Simulation summary

| crystal | symmetry | case | theory | vacuum work function [eV] |
|---|---|---|---|---|
| WC-type ZrSe | P-6m2 | (11-20) surface | PBEsol | 3.50 |
| AlTiZr | P6_3/mmc, hexagonal | (21-30) surface plane | r2SCAN | 3.99 |
| MnB4 | Pnnm, orthorhombic | (101) surface plane | r2SCAN | 4.93 |
| AcGe2 | I41/amd | (103) surface | r2SCAN | 3.85 |
| NbIrSi | Pnma | (112) surface | r2SCAN | 4.69 |
| B33 PtHf | Cmcm, orthorhombic | (110) surface plane | r2SCAN+rVV10 | 4.51 |
| Cu4ScLa | P6/mmm, hexagonal | (10-12) surface plane | r2SCAN+rVV10 | 3.48 |
| Sc2SbTe | P6_3/mmc, hexagonal | (10-10) surface plane | r2SCAN+rVV10 | 3.93 |
| UNi4Zn | F-43m | (100) surface | r2SCAN | 3.39 |
| TaHfN | P4/nmm, tetragonal | (111) surface plane | r2SCAN | 3.07 |
| Rh3Lu2Ge | R-3m, rhombohedral | (12-32) surface plane | r2SCAN | 3.84 |
| MgY2Ge2 | P4/mbm, tetragonal | (221) surface plane | PBEsol | 3.65 |
| AgCu7 | Pmmm, orthorhombic | (014) surface plane | r2SCAN | 4.78 |
| W2V2TaSi10 | I4/mmm, tetragonal | (110) surface plane | r2SCAN | 4.15 |
| BaAg3Cd2 | P6/mmm | (11-20) surface | r2SCAN | 3.50 |
| Pd3Ca2Ge | R-3m, rhombohedral | (10-11) surface plane | r2SCAN | 2.80 |
| CsCl-type CdHo | - | (110) surface plane | r2SCAN | 3.75 |
| Be2Pt3 | P-3m1, trigonal | (10-12) surface plane | r2SCAN | 5.10 |
| Al6Fe | Cmcm, orthorhombic | (100) surface plane, no spin | r2SCAN | 3.97 |
| Zn5Ni6Ti | P2/m, monoclinic | (121) surface plane, no spin | r2SCAN | 4.81 |
| CoFeB | Fmmm, orthorhombic | (110) surface plane | r2SCAN | 4.22 |
| BaTaO3 | Pm-3m | (100) surface | r2SCAN+rVV10 | 2.03 |
| Zr4HfO | C2/c, monoclinic | (010) surface plane | r2SCAN+rVV10 | 3.78 |
| HfPdGa2 | Pnma | (013) surface | r2SCAN | 4.42 |
| CuZrHfSi4 | Cmcm, orthorhombic | (010) surface plane | r2SCAN | 4.20 |
| Zr3AlN2 | P6_3/mmc, hexagonal | (10-10) surface plane | r2SCAN+rVV10 | 3.41 |
| Hf2YN3 | P-3m1, trigonal | (0001) surface plane | r2SCAN | 3.61 |
| Pd2NiAgO6 | Cmmm, orthorhombic | (021) surface plane | r2SCAN | 5.86 |
| V2Ru | I4/mmm | (211) surface | r2SCAN | 4.02 |
| Y2Rh3Al | R-3m | (21-31) surface | r2SCAN+rVV10 | 3.46 |
| β-Al3Y | R-3m, rhombohedral | (20-25) surface plane | r2SCAN | 4.06 |
| Nb2LiO5 | Cmcm, orthorhombic | (023) surface plane | r2SCAN | 3.24 |